Computed values

PBEsol+DMFT gives MnPd5Si in P4/mmm a maximum dynamically screened moment of a d shell in the paramagnetic state of 4.171 μ_B and a largest unscreened (instantaneous) d-shell local moment of 4.245 μ_B.